Simulation summary

- Sr3TiTaO7 in Imm2: r2SCAN+U plasma frequency 2.34 eV, rms Fermi velocity 5.13 ×10⁵ m/s, resistivity times mean free path 51.0 ×10⁻¹⁶ Ω m², lowest plasma frequency 0.30 eV, highest plasma frequency 3.12 eV, resistivity times mean free path along best axis 26.5 ×10⁻¹⁶ Ω m²
- Sr3BaSi2 in Pmc21: DFT-r2SCAN formation energy -0.5 eV/atom
- Al2CoNb in P4/mmm: DFT-r2SCAN formation energy -0.5 eV/atom
- Ga2RhMn in P4/mmm: DFT-r2SCAN states at the Fermi level per eV per atom of its element (Mn 3d) 0.65, states at the Fermi level per eV per atom of its element (Rh 4d) 0.50, states at the Fermi level per eV per atom of its element (Ga 4s) 0.057, states at the Fermi level per eV per atom of its element (Ga 4p) 0.19